Computed values

| formula | case | functional | Ga–P(leaving group) distance [Å] | abs(ν<sub>imag</sub>) [cm^-1] |
|---|---|---|---|---|
| third transition state (TS3) in the aqueous H<sub>2</sub>O<sub>2</sub> oxidation of the Ga-P bond of the Ga(OH)<sub>2</sub>(H<sub>2</sub>O)-PH<sub>2</sub> cluster model of GaP | 1 further explicit water, etchant at 1 mol/L, multistep oxidation; at this point: P-O forms, Ga-P breaks, O-O breaks and H transfer | B3LYP-D4/C-PCM | 2.889 | 567 |